Calculated properties

Sc2Pd2Ge3 [No. 11], neutral interstitial hydrogen atom, 28-atom cell, chemical potentials of the pure elements | PET-MAD-S 1.6 (machine-learned potential) | formation energy E_f 0.53 eV
Zr4AlC3 [No. 194], neutral interstitial zirconium, 48-atom cell, chemical potentials of the pure elements | hybrid DFT (HSE06) (remark: doubtful: it includes the strain energy of another functional's geometry) | formation energy E_f 0.50 eV
Mg3Y3IrPt2 [No. 157], neutral vacant magnesium site, 27-atom cell, chemical potentials of the pure elements | DFT (r2SCAN) | formation energy E_f 1.69 eV
Rb2Ag2ZrSe2Te2 [C2], neutral Te-on-Ag antisite (site 2 of 2), 36-atom cell, from the pure elements | DFT (r2SCAN) | formation energy E_f 1.65 eV
CdIn2GeN4 [No. 121], neutral vacant germanium site, 32-atom cell, chemical potentials of the pure elements | hybrid DFT (HSE06) (remark: doubtful: it includes the strain energy of another functional's geometry) | formation energy E_f 9.01 eV
CsCu4S3 [No. 123], neutral vacant copper site, 32-atom cell, chemical potentials of the pure elements | r2SCAN+SOC (remark: doubtful: it includes the strain energy of another functional's geometry) | formation energy E_f 0.33 eV
Rh5Ge7 [I4mm], neutral Ge-on-Rh antisite (5-fold site), 36-atom cell, Ge-rich | r2SCAN+SOC (remark: doubtful: it includes the strain energy of another functional's geometry) | formation energy E_f 2.18 eV
LiCuAl2Se4 [I-42m], neutral Cu vacancy, 32-atom cell, from the pure elements | DFT (r2SCAN) | formation energy E_f 0.83 eV